Simulation summary

Zr2SeTe3 [P3m1], -0.5% biaxial strain in the (0001) plane by rev-vdW-DF2 => strain normal to the (0001) plane 0.303 %
hexagonal Mo2SSe3 [#187], biaxial ε_∥ = -0.75%, (0001) plane by PBE+D3(BJ) => strain normal to the (0001) plane 0.288 %